According to PBE, Al4P3N (P-43m, #215) (remark: doubtful: it includes the strain energy of another functional's geometry) has an AlN–AlP mixing energy (F-43m endmembers as reference) of 175.5 meV/atom.